Simulation summary

Compound, Symmetry, Method, Result
triclinic Sc2Zr5GeSe14, P-1, r²SCAN, energy relative to competing phases 28 meV per atom
SrLa3Al4O12, P4/mmm, r²SCAN, energy relative to competing phases 20 meV per atom; DOS(E_F) 0.43 per eV per atom
monoclinic ordered Cs0.5K1.5SiAs2, C2/m, r2SCAN+rVV10, energy relative to competing phases 7 meV per atom
Cu16ZnGa15Se16S15At, P1, r2SCANh, energy relative to competing phases 17 meV per atom